DFT results

## O_Ti defect at a depth of 1.0 Å in Si-terminated C49-TiSi<sub>2</sub>(021), axes a < c < b, O relaxes off the site
RPBE on rescaled rev-vdW-DF2 geometries results
remark: the same calculation in rev-vdW-DF2 missed its lab check on pure metals; the real surface would probably be partly covered by its own adatoms
energy to replace one titanium atom with oxygen, using gaseous H<sub>2</sub>O minus H<sub>2</sub> as the source and solid titanium as the sink: 2.14 eV
E<sub>seg</sub> (vs. equivalent site 4.5 Å deep, negative when this site is preferred): -1.57 eV

## tin replacing one silicon atom in the topmost atomic plane of the nickel/silicon-terminated (111) surface of NiSi, axes chosen so that b < a < c
r2SCAN+rVV10 on rescaled rev-vdW-DF2 geometries results
remark: the same calculation in rev-vdW-DF2 missed its lab check on pure metals
E<sub>sub</sub> (Sn replacing Si, solid α-Sn and solid Si references): -0.30 eV
E<sub>seg</sub> (vs. equivalent site 4.9 Å deep, negative when this site is preferred): -1.61 eV